Simulation summary

Calculations on beryllium-site gallium in CdBeSe2 (I-42d, tetragonal) (1 in 8) with r²SCAN yield a substitutional energy of 1.88 eV.

Calculations on a (100) film of Ba2OHI (about 12 Å thick (on the ordered crystal's own axes), with Pb for the outermost Ba) with HSE yield a valence band maximum below the vacuum level of 5.11 eV.

Calculations on Rh2P2SeS (P21, monoclinic) with AM05 (remark: doubtful: it includes the strain energy of another functional's geometry) yield a mixing energy relative to RhPSe and RhPS in the P213 structure of 14.88 meV/atom.

Calculations on indium-site silver (3-fold site) in In3Se4 (R-3m, rhombohedral) (1 in 12) with DFT-LDA yield a D(E) averaged from about 0.4 eV below to about 0.4 eV above EF of 0.196 states/eV per atom.

With HSE, we obtain for tin-site cadmium in SnGa3Pt4Sr2 (P-4m2, tetragonal) (1 in 4) a D(E) averaged from about 0.4 eV below to about 0.4 eV above EF of 0.398 states/eV per atom.

With EAM (force field), we obtain for Ti2WCo (Cmmm) a bulk modulus K of 166 GPa.

Calculations on Ti2Ag2Sc2Se5S3 (Cm, monoclinic) with r²SCAN yield a mass density of 4.718 g/cm^3, a mean nearest-neighbour distance of 2.519 Å, an a-axis length of 13.25 Å, a lattice parameter b of 7.448 Å, a c lattice constant of 7.837 Å and a ∠(a, c) of the conventional cell of 125.7 deg.

Calculations on MgCa2Sr2 (I4/mmm, tetragonal) with r²SCAN yield a formation energy from the elements of -0.01 eV per atom.